First-principles data

Task: estimate the PET-OMAD-S+D3(BJ) (machine-learned potential) result for rhombohedral ScBi2SbS6 (space group R3m).
Answer: ΔHf -0.84 eV/atom

Q: What does r²SCAN+D3(BJ) give for trigonal ordered GeS1.5Se0.5 (space group P3m1)?
A: The ΔHf is -0.29 eV/atom.

Task: estimate the DFT-PBE result for trigonal Fe2Co7Mn (space group P3m1) (remark: doubtful).
Answer: ΔHf 0.05 eV/atom

Q: What does DFT (LDA) give for InBNAs (space group R3m)?
A: The ΔHf is -0.23 eV/atom.

Task: estimate the MACE-MPA-0 (machine-learned potential) result for monoclinic ZrGe3O8 (space group P2/c) (ordering with P2/c symmetry, 50% of pairs unlike).
Answer: ΔHf -2.10 eV/atom

Q: What does DFT-PBE give for trigonal NbW3S4Se4 (space group P3m1) (remark: doubtful: it includes the strain energy of another functional's geometry)?
A: The ΔHf is -0.74 eV/atom.

Q: What does DFT-PBEsol give for tetragonal SrAu2As2 (space group P4/nmm)?
A: The ΔHf is -0.53 eV/atom.

Task: estimate the optB88-vdW result for orthorhombic ZrSi2C2Sn (space group Imm2) (remark: doubtful: it includes the strain energy of another functional's geometry).
Answer: ΔHf 0.14 eV/atom

Q: What does DFT-PBE give for tetragonal CsCaMn4As4 (space group P4/mmm)?
A: The ΔHf is -0.47 eV/atom.

Task: estimate the DFT-r2SCAN result for monoclinic ordered MgSn0.5Ge0.5O2 (space group Cm) (remark: doubtful: it includes the strain energy of another functional's geometry).
Answer: ΔHf -1.95 eV/atom

Task: estimate the DFT-PBEsol result for orthorhombic ordered W0.25Mo0.75Se2 (space group Pmm2) (remark: doubtful: it includes the strain energy of another functional's geometry).
Answer: ΔHf -0.65 eV/atom

Task: estimate the DFT-PBEsol result for monoclinic RuCo4Ni2 (space group Cm).
Answer: ΔHf 0.08 eV/atom